crystal	symmetry	case	method	calculated band gap [eV]
HfPd6Ag	#65	P4/mmm-ordered	BEEF-vdW	0.00